DFT results

HSE06 gives a P substitutional on O in β-gallium sesquioxide (O site, CN = 4 (Ga), d$_{avg}$ = 2.01 Å, M = 1 μB (q = +4), 0 μB (q = +3)) (remark: it has rearranged away from the named sites; one charge is never the lowest (negative U); the same atoms are lower as another defect; an unsure charge correction; such energies were too low in their lab check) a vertical emission energy for radiative electron capture at charge state +4 of 0.75 eV and a Franck-Condon photoionization energy for electron release from charge +3 of 3.94 eV.
RPBE ΔSCF on r²SCAN+rVV10 geometries predicts that an O atom (bonded to H and O) of intact adsorbed H2O2 on clean Co(0001) (at a coverage of 1.19/nm²) (remark: at best metastable, as a reacted form is lower) has an O 1s core-level binding energy (CLBE, Fermi-level reference, aligned to one measured peak) of 531.61 eV.